First-principles data

crystal & symmetry & method & bulk elastic modulus [GPa] \\
\hline
Sc₅As₃Se₃ & #25 & r2SCAN meta-GGA & 31 \\
CoPd₂Ni₅ & #71 & PET-OMat-S (machine-learned potential) & 184 \\
Ga₂Al₂P₃As & #35 & HSE06 hybrid DFT & 84 \\
Hf3PtCu2Zn3 & P-62m & GGA-PBEsol & 149 \\
α-tantalum hemicarbide & #164 & GGA-PBEsol & 272 \\
Li2CaI4 & C2/m & GGA-PBEsol & 12 \\
TaW₂Mo₄ & #8 & PET-OMAD-S (machine-learned potential) & 259 \\
Ti₂Nb₂GaC₃ & #194 & PET-OMat-S (machine-learned potential) & 183 \\
NiO₂F & #20 & r2SCAN meta-GGA & 117 \\
MgNiO3 & R-3 & GGA-PBEsol & 178 \\
PdZn₅ & #189 & PET-OMAD-S (machine-learned potential) & 109 \\
Al₃GaS₄Se₂ & #8 & GGA-PBEsol & 29 \\
AgSi2Bi2As & Cc & PET-OMAD-S (machine-learned potential) & 45 \\
CsLiCdSe2 & I-4m2 & r2SCAN meta-GGA & 24 \\
RbTlIn₂I₃Cl & #6 & PET-MAD-S 1.6 (machine-learned potential) & 10 \\
HfTi₃Al₂ & #164 & HSE06 hybrid DFT & 124 \\
Nb₃Cu₂ & #139 & PET-MAD-S 1.6 (machine-learned potential) & 148 \\
zirconium diselenide (ZrSe₂) & #166 & rev-vdW-DF2 & 32 \\
Ba₂UMnS₆ & #225 & GGA-PBEsol & 66 \\
RaCd₂Sb₂ & #164 & GGA-PBEsol & 41 \\
Zr₂Te₃Se & #8 & r2SCAN meta-GGA & 51 \\
TiAuTl & F-43m & r2SCAN meta-GGA & 111 \\
LaScHfPt₂ & #22 & HSE06 hybrid DFT & 113 \\
MgCd₃Zn₂Te₆ & #8 & MACE-MPA-0 (machine-learned potential) & 37 \\
Ta₄NbFe & #12 & r2SCAN meta-GGA & 189 \\
CoPtNi₄ & #65 & r2SCAN meta-GGA & 219 \\
SnGe₂Si₅ & #111 & r2SCAN meta-GGA & 81 \\
Zr₂AuB₂ & #65 & GGA-PBEsol & 174 \\
ScRhAu₂ & #119 & GGA-PBEsol & 171 \\
KZrO₃ & #12 & GGA-PBEsol & 105 \\
Mn₂Fe₂NiPd₂ & #107 & MACE-MPA-0 (machine-learned potential) & 121 \\
Ca₉TeSe₂C₉ & #189 & MACE-MPA-0 (machine-learned potential) & 65 \\